Calculated properties

orthorhombic Nb₂VReS₈ (space group Imm2) by rVV10 (remark: without LO-TO splitting) → ω_max(Γ) 421 cm^-1
Ni6CuAgGa4 (space group I4/mmm), +2% biaxial strain in the (100) plane by PET-MAD-S 1.6 (machine-learned potential) → strain energy Es 7.716 meV atom⁻¹, average in-plane stress (σxx + σyy)/2 (tensile > 0) 4.900 GPa
monoclinic TiTeSe₂ (space group Pm), +1.2% [100] uniaxial strain by rev-vdW-DF2 (remark: doubtful: the average over energy may be far from the value at the Fermi level itself, and can even change the other way) → mean density of states in a window of roughly ±0.2 eV centred on EF 0.230 states/eV per atom
trigonal In₂Al₄As₅Sb (space group P3m1) by B3LYP → calculated E_gap 1.58 eV